Simulation summary

[DFT-PBE] monoclinic AlNbO4, (100) slab, 17.5 Å film: surface energy = 1.4 J m⁻²
[DFT-PBEsol] Mg2PdZn (P4/mmm), (110) surface, 9.1 Å film: surface energy = 1.1 J m⁻²
[DFT (r2SCAN)] tetragonal TlSe (I4/mcm), (101) slab, 10.8 Å film: surface energy = 0.4 J m⁻²
[DFT-PBEsol] monoclinic Na2ZnSnO4 (C2/m), (010) slab, 4.7 Å film: surface energy = 1.4 J m⁻²
[PET-OMat-S (machine-learned potential)] monoclinic Ni2Cu3 (C2/m), (001) slab, 11.8 Å film: surface energy = 2.4 J m⁻²
[MACE-MPA-0+D3(BJ) (machine-learned potential)] orthorhombic LiTaO3 (Cmcm), (100) slab, 6.6 Å film: surface energy = 0.3 J m⁻²
[AM05] cubic Li2AuGa (F-43m), (110) slab, 6.5 Å film (remark: doubtful: it includes the strain energy of another functional's geometry): surface energy = 1.0 J m⁻²
[PET-MAD-S 1.6 (machine-learned potential)] orthorhombic InGaN2 (Pmn21), (100) slab, 10.0 Å film: surface energy = 1.4 J m⁻²
[LDA (VWN)] InGa (Pm-3m), (110) surface, 12.5 Å film (remark: doubtful: it includes the strain energy of another functional's geometry): surface energy = 0.6 J m⁻²
[DFT (LDA)] rhombohedral Cs2ClI (R-3m), (10-10) slab, 10.1 Å film: surface energy = 0.3 J m⁻²
[DFT-PBEsol] hexagonal ZrMoN2 (P-6m2), (11-20) slab, 5.9 Å film: surface energy = 2.4 J m⁻²
[EAM (force field)] W (Im-3m), (111) surface, 7.3 Å film: surface energy = 3.0 J m⁻²; vs experimental value: W (Im-3m): mean surface energy 2.9 J/m² (crystal-vapor)
[DFT-PBEsol] In2GaPAs2 (P3m1), (11-20) surface, 4.2 Å film (remark: doubtful: it includes the strain energy of another functional's geometry): surface energy = 0.5 J m⁻²
[vdW-DF-C09] tetragonal Sc3In2N5 (I4/mmm), (110) slab, 4.5 Å film (remark: doubtful: it includes the strain energy of another functional's geometry): surface energy = 1.3 J m⁻²
[PET-OMat-S (machine-learned potential)] monoclinic AgInSn (Cm), (010) slab, 6.4 Å film: surface energy = 0.4 J m⁻²
[PET-OMAD-S (machine-learned potential)] monoclinic AlInGa4As6 (Cm), (010) slab, 6.1 Å film: surface energy = 0.6 J m⁻²
[DFT-PBE] Mo, (111) slab, 5.5 Å film: surface energy = 3.1 J m⁻²; vs experimental value: Mo (Im-3m): mean surface energy 2.6 J/m²
[DFT-PBEsol] W2MoSi6 (Fmmm), (001) surface, 20.4 Å film: surface energy = 2.6 J m⁻²
[DFT-PBE] tetragonal Zn2SiO4 (I-42d), (110) slab, 7.5 Å film (remark: doubtful: it includes the strain energy of another functional's geometry): surface energy = 0.9 J m⁻²
[DFT-PBE] beta-MoNi4, (110) slab, 8.1 Å film: surface energy = 2.5 J m⁻²
[PET-MAD-S 1.6 (machine-learned potential)] cubic Mg3Sc (Pm-3m), (111) slab, 5.2 Å film: surface energy = 0.9 J m⁻²
[PBE+D3] beta-AgMgSb, (100) slab, 8.9 Å film (remark: doubtful: it includes the strain energy of another functional's geometry): surface energy = 0.8 J m⁻²
[DFT (LDA)] monoclinic PdNi (C2/m), (100) slab, 17.1 Å film (remark: doubtful: it includes the strain energy of another functional's geometry): surface energy = 2.3 J m⁻²
[DFT (r2SCAN)] marcasite-type NiSb2, (010) slab, 6.3 Å film: surface energy = 0.9 J m⁻²
[DFT-PBE] tetragonal Fe2CoNi (P4/mmm), (110) slab, 6.2 Å film: surface energy = 1.9 J m⁻²
[DFT (r2SCAN)] monoclinic AlInGa4P4As2 (Cm), (010) slab, 17.8 Å film (remark: doubtful: it includes the strain energy of another functional's geometry): surface energy = 0.9 J m⁻²
[DFT-PBE] LiBC (P63/mmc), (11-20) surface, 5.5 Å film: surface energy = 2.7 J m⁻²
[DFT-PBE] hexagonal TaNbC2 (P-6m2), (11-20) slab, 9.2 Å film (remark: doubtful: it includes the strain energy of another functional's geometry): surface energy = 2.3 J m⁻²
[SevenNet-0 (machine-learned potential)] orthorhombic GaAl2As3 (Immm), (001) slab, 5.6 Å film: surface energy = 0.6 J m⁻²
[DFT-PBEsol] B1 PbSe, (001) slab, 15.2 Å film: surface energy = 0.3 J m⁻²
[DFT-PBE] B2 ZrRu (Pm-3m), (110) slab, 18.3 Å film (remark: doubtful: it includes the strain energy of another functional's geometry): surface energy = 2.1 J m⁻²
[DFT-PBEsol] rhombohedral Ti2Pt2GeSi (R3m), (11-20) slab, 10.4 Å film: surface energy = 2.2 J m⁻²